rocksalt LaAs, +1% uniaxial strain along [111], other dimensions held by revPBE+D3(BJ) -> softest optical mode frequency at q = 0 (negative if unstable) 139.3 cm⁻¹
hexagonal Na2NI in #187 by PET-MAD-S 1.6 (machine-learned potential) -> softest optical mode frequency at q = 0 (negative if unstable) 28.63 cm⁻¹
hexagonal GeC in #194, at 2 GPa by GFN1-xTB (tight binding) -> softest optical mode frequency at q = 0 (negative if unstable) 29.35 cm⁻¹
PdCo3Ge2Si2 in Pm by SevenNet-0 (machine-learned potential) -> softest optical mode frequency at q = 0 (negative if unstable) 93.49 cm⁻¹
cubic BiPtBa in #198 by PET-OMat-S (machine-learned potential) -> softest optical mode frequency at q = 0 (negative if unstable) 28.12 cm⁻¹
orthorhombic GaIn2Sb2As in #44 by DFT (r2SCAN) -> softest optical mode frequency at q = 0 (negative if unstable) 40.31 cm⁻¹
orthorhombic GeZrO3 in #38 by CHGNet 0.3.0 (machine-learned potential) -> softest optical mode frequency at q = 0 (negative if unstable) -269.7 cm⁻¹
WTiCN in R3m by PET-OMat-S (machine-learned potential) -> softest optical mode frequency at q = 0 (negative if unstable) 158.5 cm⁻¹
monoclinic HfGeO4 in #12 by SevenNet-0+D3(BJ) (machine-learned potential) -> softest optical mode frequency at q = 0 (negative if unstable) 81.13 cm⁻¹
SiC in P3m1 by SevenNet-0 (machine-learned potential) -> softest optical mode frequency at q = 0 (negative if unstable) 162.6 cm⁻¹
rhombohedral Ga5BN6 in #146 by MACE-MPA-0+D3(BJ) (machine-learned potential) -> softest optical mode frequency at q = 0 (negative if unstable) 143.7 cm⁻¹
CdI2-type HfSe2 by PBE+D3(BJ) -> softest optical mode frequency at q = 0 (negative if unstable) 96.31 cm⁻¹
rhombohedral HgSrF3 in #161 by PET-MAD-S 1.6 (machine-learned potential) -> softest optical mode frequency at q = 0 (negative if unstable) -241.8 cm⁻¹
cubic SnPtCuAu in #216 by SevenNet-l3i5 (machine-learned potential) -> softest optical mode frequency at q = 0 (negative if unstable) 64.61 cm⁻¹
NaAlS2 in I41/amd by SevenNet-l3i5+D3(BJ) (machine-learned potential) -> softest optical mode frequency at q = 0 (negative if unstable) -163.5 cm⁻¹
orthorhombic BiCuAg2 in #25 by SevenNet-l3i5 (machine-learned potential) -> softest optical mode frequency at q = 0 (negative if unstable) 17.37 cm⁻¹
orthorhombic NbScO4 in #65 by SevenNet-0 (machine-learned potential) -> softest optical mode frequency at q = 0 (negative if unstable) -88.99 cm⁻¹
ZnTe in P6222 by DFT (PBEsol) -> softest optical mode frequency at q = 0 (negative if unstable) 45.83 cm⁻¹
trigonal AlGaNP in #156 by PET-OMAD-S (machine-learned potential) -> softest optical mode frequency at q = 0 (negative if unstable) 63.22 cm⁻¹
SC16 GaAs, at 4 GPa by DFT (LDA) (remark: doubtful) -> softest optical mode frequency at q = 0 (negative if unstable) 63.22 cm⁻¹
Pt2GeSi in Pmc21 by MACE-MPA-0 (machine-learned potential) -> softest optical mode frequency at q = 0 (negative if unstable) 16.63 cm⁻¹
tetragonal Zr2Hf3N5 in #139 by DFT (PBEsol) -> softest optical mode frequency at q = 0 (negative if unstable) 92.49 cm⁻¹
rhombohedral CuSbTe2 in #160 by PET-OMat-S (machine-learned potential) -> softest optical mode frequency at q = 0 (negative if unstable) 20.53 cm⁻¹
AlGaB2P4 in P-42m by MACE-MPA-0 (machine-learned potential) -> softest optical mode frequency at q = 0 (negative if unstable) 110.8 cm⁻¹
trigonal Pb3S2Se in #164 by optB88-vdW -> softest optical mode frequency at q = 0 (negative if unstable) 45.64 cm⁻¹
wurtzite AlP by DFT (r2SCAN) -> softest optical mode frequency at q = 0 (negative if unstable) 111.6 cm⁻¹, average ε∞ 7.378, directionally averaged long-wavelength refractive index 2.716, signed birefringence (nε − nω) 0.055 [observed: AlP (F-43m): refractive index = 3.03 (near band-gap wavelength); AlP (zinc-blende, F-43m): electronic permittivity = 7.5]
trigonal Na6S5O in #157, -1.5% biaxial strain in the (0001) plane by DFT (r2SCAN) -> softest optical mode frequency at q = 0 (negative if unstable) 66.64 cm⁻¹, average ε∞ 3.349, directionally averaged long-wavelength refractive index 1.830
Sc2TeO6 in R-3 by MACE-MPA-0 (machine-learned potential) -> softest optical mode frequency at q = 0 (negative if unstable) 163.5 cm⁻¹
rhombohedral GaAlF6 in #148, +2.25% biaxial strain in the (0001) plane, other dimensions held by DFT (PBE) -> softest optical mode frequency at q = 0 (negative if unstable) 73.68 cm⁻¹, average ε∞ 2.068, directionally averaged long-wavelength refractive index 1.438, signed birefringence (nε − nω) 0.001
rhombohedral AlCoBi2O6 in #146 by MACE-MPA-0 (machine-learned potential) -> softest optical mode frequency at q = 0 (negative if unstable) 86.38 cm⁻¹
tetragonal WSnO5 in #107 by SevenNet-0 (machine-learned potential) -> softest optical mode frequency at q = 0 (negative if unstable) -131.6 cm⁻¹
trigonal MgCd3Se2Te2 in #156 by SevenNet-l3i5+D3(BJ) (machine-learned potential) -> softest optical mode frequency at q = 0 (negative if unstable) 22.78 cm⁻¹